| Crystal | Symmetry | System | Method | Remark | net spin within the atom's Voronoi cell [electrons] |
|---|---|---|---|---|---|
| diamond cubic elemental silicon | - | $\mathrm{Y_{Si}}$ center, charge 0, spin 1/2, about C1 symmetry, nucleus: Si with 4 Si at 2.36 to 2.37 Å, 3.07 Å from the atom with the most spin, mean of 2 alike | r²SCAN on HSE06 geometries | sensitive to the k-mesh | 0.021 |
| 4H-carborundum | No. 186 | $\mathrm{P_{Si}}$-$\mathrm{F_{C}}$ associate, 4H polytype, charge +1, spin 1/2, on the hexagonal site of Si and the quasi-cubic site of C, about C1 symmetry, nucleus: C with 4 Si at 1.88 to 1.89 Å, 1.88 Å from the atom with the most spin | r²SCAN on HSE06 geometries | - | 0.034 |